Simulation summary

LiTaS₃ (lithium tantalum sulfide) [R3c] by PBEsol → E_form -1.01 eV per atom
MgCd₂Se₂Te [Imm2] by HSE06 → E_form -0.88 eV per atom